DFT results

A substitutional gold dopant paired with iron in an interstitial position (Au_Si–Fe_i) in Si (charge 0, spin 3/2, about Cs symmetry, nucleus: Si with 4 Si at 2.35 to 2.41 Å and 1 Fe at 2.64 Å, 2.64 Å from the atom with the most spin) was studied in HSE06 (remark: the isotropic part lacks core polarization), where its ²⁹Si principal hyperfine coupling constant (smallest in magnitude) equals -3.64 MHz, its middle principal silicon-29 HFC value by magnitude equals -3.76 MHz and its largest-magnitude principal value of the ²⁹Si hyperfine tensor equals -7.37 MHz.